Simulation summary

NbIr in Cmmm, No. 65
functional: PBEsol
density of states within about 0.2 eV of the Fermi level: 0.784 states/eV per atom
mean Fermi velocity: 4.412 10⁵ m/s

Ti6Ga2BC in C2/m, No. 12
functional: PET-OMAD-S (machine-learned potential)
shear modulus (Hill average): 87.02 GPa
Young's modulus (Hill average): 214.7 GPa
highest zone-centre vibration of the computed cell: 628.3 cm⁻¹
energy of mixing from Ti3GaC and Ti3GaB in the Cmcm structure: 5.018 meV/atom
Poisson's ratio (Hill average): 0.233
longitudinal speed of sound in a polycrystal: 6.879 km/s

Be2SnGeAs4 in I-4, No. 82, +2% (001) biaxial strain, out-of-plane dimension fixed
functional: HSE06
theoretical smallest direct gap: 1.607 eV
energy relative to the unstrained cell: 8.635 meV/atom
mean in-plane stress, positive in tension: 3.170 GPa

inverse Heusler Mn2RuSn
functional: HSE06
volume: 16.0 Å³/atom